According to HSE06 + spin-orbit coupling, GaAs/In0.75Al0.25As0.0625P0.9375 on GaAs(001) has an electron barrier from the first layer into the second of 0.169 eV, a hole barrier from the first layer into the second of 0.450 eV, a calculated first layer's gap of 1.30 eV and a calculated second layer's gap of 1.92 eV.
At the r²SCAN+rVV10 with HSE06 band edges level, Cu3VSe4 (110) on a Bi2MoO6 (100) substrate shows a valence offset (film less substrate) of 2.14 eV and a conduction offset (film less substrate) of 0.796 eV.
At the r²SCAN+rVV10 level, TiSe (10-10)/TiAl (101), coincidence cell 2 shows a work of separation of 1.87 J/m², a shortest distance across of 2.46 Å and a contact potential of -0.461 eV.
According to r²SCAN with HSE06 band edges, a Cr/a-SiO2 stack (remark: a learned potential made the glass; doubtful) has a hole barrier of 5.18 eV.
At the r²SCAN level, PdTc on amorphous SiO2 (remark: a learned potential made the glass) shows an effective work function of 4.53 eV, a work function of the parted electrode of 4.53 eV and a unrelaxed work of separation of 0.560 J/m².
According to r²SCAN+rVV10 with HSE06 band edges, the Pd (111)/CuNbO3 (021) contact (remark: this method failed a lab check: a barrier's change between two metals on one substrate) has an electron barrier of 1.09 eV and a hole barrier of 1.15 eV.
At the r²SCAN+rVV10 with HSE06 band edges level, R32 Ga7Te10(01-12) on Pnma LaScO3(001) shows a valence offset (film less substrate) of 1.67 eV and a conduction offset (film less substrate) of -2.69 eV.
At the r²SCAN+rVV10 with HSE06 band edges level, the Ti5Se4 (110)/InGaN2 (110) [wurtzite (10-10)] contact (remark: this method failed a lab check: a barrier's change between two metals on one substrate) shows an electron barrier of -0.161 eV and a hole barrier of 1.76 eV.
At the r²SCAN+rVV10 with HSE06 band edges level, LaCuOS (102) on a CuInSe2 (110) substrate shows a valence offset (film less substrate) of -0.145 eV and a conduction offset (film less substrate) of 1.97 eV.
According to r²SCAN with HSE06 band edges, Sr on CdS(10-10) (remark: this method failed a lab check: a barrier's change between two contacts on one III–V crystal; this method failed a lab check: a barrier's change between two nitrides or other such compounds on Si or Ge) has an electron barrier of -0.0942 eV and a hole barrier of 2.26 eV.
At the r²SCAN+rVV10 level, monolayer Mg(OH)2 stacked on monolayer SnSe shows a binding energy of 15.5 meV/Å², a spacing of 2.49 Å and an interface dipole of -0.287 eV.
At the r²SCAN+rVV10 level, AgGaTe2 (101)/CdTe (110) shows a work of separation of 0.256 J/m², a shortest distance across of 2.72 Å and an interface dipole of -0.0202 eV.
At the r²SCAN+rVV10 with HSE06 band edges level, the hexagonal C (0001)/CsAu (110) contact (remark: this method failed a lab check: a barrier's change between two metals on one substrate) shows an electron barrier of 1.40 eV and a hole barrier of -0.328 eV.
At the r²SCAN+rVV10 with HSE06 band edges level, SrCaSi (001) on a rhombohedral Al2O3 (0001) substrate shows a valence offset (film less substrate) of 6.13 eV and a conduction offset (film less substrate) of -1.23 eV.
According to r²SCAN+rVV10 with HSE06 band edges, P63/mmc MgMoN2(0001) on I-42d CuGaSe2(103) has a valence offset (film less substrate) of 0.722 eV and a conduction offset (film less substrate) of 0.637 eV.
According to r²SCAN, Bi3LuO6 (space group R-3) has a shear modulus of 35 GPa and a Young's modulus of 87 GPa.
According to r²SCAN+rVV10, Mg (0001)/LiF (100) (remark: this method failed a lab check: work of separation) has a work of separation of 0.215 J/m².
At the r²SCAN+rVV10 with HSE06 band edges level, I41/amd YSi2(001) on Fm-3m CaF2(111) (remark: this method failed a lab check: a barrier's change between two metals on one substrate) shows an electron barrier of 3.25 eV and a hole barrier of 6.24 eV.
At the HSE06 + spin-orbit coupling level, GaSb0.3125As0.6875/Al0.9375Ga0.0625As0.6875Sb0.3125 on GaAs(001) shows an electron barrier from the first layer into the second of -0.0133 eV, a hole barrier from the first layer into the second of 0.409 eV, a calculated first layer's gap of 0.909 eV and a calculated second layer's gap of 1.30 eV.
According to HSE06 with r²SCAN's spin-orbit shift, monolayer MoTe2 stacked on monolayer MoS2 has a calculated lower sheet's gap of 2.07 eV and a calculated upper sheet's gap of 1.37 eV.
At the r²SCAN+rVV10 with HSE06 band edges level, monolayer HfSe2 stacked on monolayer PtSe2 shows an electron barrier from the lower sheet into the upper of -0.622 eV.
At the r²SCAN+rVV10 level, C2/m CuAl(11-2) on P63/mmc Sc2O2S(0001) (remark: this method failed a lab check: work of separation) shows a work of separation of 0.981 J/m².
According to r²SCAN+rVV10 with HSE06 band edges, P-3m1 Ba5Nb4O15(0001) on P63mc GaN(11-20) has a valence offset (film less substrate) of -1.77 eV and a conduction offset (film less substrate) of -0.871 eV.
At the r²SCAN+rVV10 level, NdGa2 (0001)/A15 W (111) shows a work of separation of 4.63 J/m², a shortest distance across of 2.66 Å and a contact potential of 0.109 eV.